Calculated properties

Mo(100) surface carrying 1.3 adsorbed hydrogen atoms per nm², with no termination before adsorption, 0.79 nm² cell / RPBE//r2SCAN+rVV10 (remark: r2SCAN+rVV10 missed its lab check on level shifts; r2SCAN+rVV10's magnetism here may be an artefact) / work function 4.05 eV / change in work function from the unmodified surface 0.14 eV
4H-silicon carbide, B-for-Si substitution paired with a C-on-Si antisite defect, 4H polytype, charge 0, spin 1/2, on the quasi-cubic site of Si and the quasi-cubic site of Si, about C1 symmetry, nucleus: Si with 4 C at 1.88 to 1.92 Å, 4.31 Å from the atom with the most spin / DD-PBE0 on HSE06 geometries / net spin on the atom (in its Voronoi cell) 0.013 electrons
hafnium dioxide in Pca2₁, #29, Si-for-Hf substitution paired with a vacancy on the O sublattice, charge -3, spin 1/2, on the O site with 3 Hf at a mean 2.10 Å, about C1 symmetry, nucleus: Hf with 6 O at 2.03 to 2.23 Å, 3.14 Å from the atom with the most spin / PBEsol on HSE06 geometries (remark: hardly checked against measurements for such a metal; the electron may be partly the host's own; the orbital term is left out, and may be large; the isotropic part lacks core polarization) / isotropic ¹⁷⁷Hf hyperfine coupling a 175 MHz / axial ¹⁷⁷Hf hyperfine coupling b (A∥ = a + 2b) 9.71 MHz
gas-phase oxidative addition Rh(EtCp)(CO) + CH3OH → RhH(CH3O)(EtCp)(CO) / ωB97M-V//ωB97X-D3(BJ) (remark: this method missed its lab check on activation energies) / activation enthalpy at 298 K (from separated reactants, singlet path) 8.5 kJ/mol
shorted capacitor of polar (Pca21) Hf0.5Zr0.5O2 (001) on Ti-ended TiN(111) and under RuAl(110), 8 cation planes thick, ordered alloy, rock-salt TiN and CsCl-type RuAl strained to fit the film, abrupt single-domain model, polarization counted from cubic fluorite, polarized toward the top interface, at the interface that the polarization points toward / r2SCAN+rVV10 (remark: not checked against measurements; the film reconstructed here) / areal density of contacts from the film's O to the electrode's Al 5.0 per nm² / shortest length of contacts from the film's O to the electrode's Al 1.82 Å / mean length of contacts from the film's O to the electrode's Al 1.94 Å / areal density of contacts from the film's O to the electrode's Ru 5.0 per nm² / shortest length of contacts from the film's O to the electrode's Ru 2.19 Å / mean length of contacts from the film's O to the electrode's Ru 2.25 Å
amorphous In-Ga-Zn oxide (In:Ga:Zn = 2:3:1), O atom (neighbours Ga at 1.82 Å (which has 4 O), In at 2.05 Å (5 O), In at 2.15 Å (6 O); 1.91 Å from the defect) at an O vacancy (charge +2; the missing O was bonded to 2 In, 1 Ga and 1 Zn; nearest metals In at 2.3 Å, In at 2.6 Å, Zn at 2.7 Å, Ga at 2.7 Å and In at 3.4 Å) / HSE06 ΔSCF on r2SCAN geometries (remark: not checked against measurements; a learned potential made the glass; without the cell's charged background, about 0.2 eV higher per unit of positive charge) / core-level O 1s binding-energy shift (relative to its element's mean in the defect-free film) 0.84 eV
rhombohedral barium titanium oxide, Nb-for-Ba substitution / HSE06 / emission width at 300 K (hole capture at charge +2) 0.68 eV
rhombohedral bismuth(III) telluride, Si-for-Bi substitution / r2SCAN+rVV10 with HSE06 band edges (remark: this method missed its lab check) / highest stable charge 1 e / lowest stable charge -1 e
HfF4(100) with one added HfF4 unit, reaction Hf(HCOO)* + F* + HCOOH(g) → Hf(HCOO)2* + HF(g) at the added Hf atom (originally bonded to 6 F), 1.52 nm² cell / r2SCAN+rVV10 (remark: not checked against measurements) / reaction energy of the ligand's uptake -0.61 eV
titanium trialuminide in I4/mmm, #139, interstitial Ar diffusion, at rest Ar takes a site of Al and pushes that atom out, in the fastest direction, within the (001) plane / RPBE + harmonic transition-state theory on rescaled r2SCAN geometries and vibrations (remark: not checked against measurements; the lowest interstitial has a host atom off its site, which may take a high barrier to reach; in the undisturbed crystal it would dissolve less, bind to vacancies much more strongly and perhaps move faster; one saddle of the network is mostly a move of host atoms, with an assumed prefactor; most of the impurity would be trapped at vacancies, so a measured diffusivity would be lower; reaching this path from the most stable site may cost more) / log10 of the diffusivity in m²/s (100 °C) -24.4 / log10 of the diffusivity in m²/s (400 °C) -16.6 / log10 of the diffusivity in m²/s (800 °C) -12.9 / activation energy of diffusion (Arrhenius slope at 400 °C) 1.30 eV / log10 of the diffusion prefactor D0 in m²/s (400 °C) -6.8
zincblende SiGe, Hg-for-Si substitution, an ordered alloy, charge +1, spin 3/2, about Td symmetry, nucleus: Si with 4 Ge at 2.40 Å, 6.8 Å from the atom with the most spin, mean of 12 alike, the lower in isotropic coupling's size of 2 such / HSE06 (remark: the ground state is unsure; probably depends on the cell's size; sensitive to the k-mesh) / net spin on the atom (in its Voronoi cell) 0.002 electrons / net p spin on the atom (in its PAW sphere) 0.001 electrons
atomic N adsorbed on Rh(111) precovered with 1.9 (Cp) per nm², 1.57 nm² cell / optB88-vdW//rev-vdW-DF2 (remark: the same calculation in rev-vdW-DF2 missed its lab check on clean surfaces; the clean surface's cell may differ in width) / change in adsorption energy from the clean surface (positive if weaker) 0.00 eV